Calculated properties

Compound	Method	Shortest interfacial B–Co bond, adsorbate B to surface Co [angstrom]
atomic B on Co(0001)	rev-vdW-DF2	1.88